Computed values

Crystal, Case, Method, Remark, Result
C at the Σ7(321)[-111] symmetric tilt GB in fcc Rh, "interstitial occupancy, solute areal density of 3.7×10¹⁴ cm⁻²", r2SCAN + Landauer transport, this method missed its lab check on pure metals' clean boundaries; may not be converged, "Δγ_GB (specific resistance change from the clean GB) -0.003 fΩ m²; RA product 0.500 fΩ m²; average electron reflection coefficient 53.6 %; area-normalised Landauer conductance, G/A 1.072 ×10¹⁵ S/m²"
zinc-blende gallium arsenide, "arsenic monovacancy, charge 0, spin 1/2, about Cs symmetry, nucleus: As with 4 Ga at 2.44 to 2.48 Å, 2.48 Å from the atom with the most spin, mean of 2 alike", DD-PBE0 on HSE06 geometries, this charge is never the stable one, atomic spin population (Voronoi partitioning) 0.059 electrons